Computed values

At the GGA-PBEsol level, the Nb$_{\mathrm{Zr}}$ defect in ZrSiC$_2$ in P3m1 (1 in every 9 substituted) (remark: doubtful) shows a substitution energy of 0.57 eV. At the GGA-PBEsol level, the O$_{\mathrm{P}}$ defect (site 2 of 4) in ordered In$_{0.8}$Ga$_{0.2}$P$_{0.8}$Sb$_{0.2}$ in Cm (1 in every 12 substituted) shows a substitution energy of -0.92 eV. At the vdW-DF-cx level, the Al$_{\mathrm{Pb}}$ defect in pyrite-type lead(IV) oxide in Pa$\bar{3}$ (1 in every 16 substituted) (remark: doubtful: it includes the strain energy of another functional's geometry) shows a substitution energy of -3.84 eV. According to HSE06 hybrid DFT, the Br$_{\mathrm{Se}}$ defect (next to 1 In and 2 Sb) in InBa$_2$SbSe$_5$ in P2$_1$ (1 in every 20 substituted) (remark: doubtful: it includes the strain energy of another functional's geometry) has a substitution energy of 0.10 eV.